With DFT (PBE), we obtain for Al2 Ca2 H2 Yb1 in I4/mmm a density of 3.65 g/cm³, an energy above competing phases of 56 meV/atom, a cohesive energy of 2.78 eV/atom and a states at Fermi level of 0.52 per eV per atom.
With r2SCAN meta-GGA, we obtain for I1 Li1 Tl1 in P4/nmm a density of 6.28 g/cm³, an energy above competing phases of 89 meV/atom, a cohesive energy of 2.48 eV/atom and a states at Fermi level of 0.20 per eV per atom.